Computed values

Rb4MgCl6 (space group R-3c) was studied in r²SCAN+rVV10, where its field gradient Vzz (Mg) equals -0.014 ×10²¹ V/m², its field gradient's asymmetry (Mg) equals 0.00, its quadrupole coupling size (Mg) equals 0.068 MHz, its highest NQR line (Mg) equals 0.020 MHz, its field gradient Vzz (Cl) equals 4.45 ×10²¹ V/m² and its field gradient's asymmetry (Cl) equals 0.25.
Within r²SCAN, Ca3MgGa3 (space group Cmcm) is found to have a field gradient Vzz (Mg) of 2.14 ×10²¹ V/m², a field gradient's asymmetry (Mg) of 0.05, a quadrupole coupling size (Mg) of 10.3 MHz and a highest NQR line (Mg) of 3.09 MHz.
Fr2KV3F12 (space group R-3) was studied in r²SCAN+U, where its field gradient Vzz (V) equals 7.31 ×10²¹ V/m², its field gradient's asymmetry (V) equals 0.87, its quadrupole coupling size (V) equals 9.19 MHz and its highest NQR line (V) equals 1.81 MHz.
Within r²SCAN, HfNbCN (space group R3m) is found to have a field gradient Vzz (Hf) of 3.76 ×10²¹ V/m², a field gradient's asymmetry (Hf) of 0.00, a quadrupole coupling size (Hf) of 306 MHz, a highest NQR line (Hf) of 65.6 MHz, a field gradient Vzz (Nb) of -1.53 ×10²¹ V/m² and a field gradient's asymmetry (Nb) of 0.00.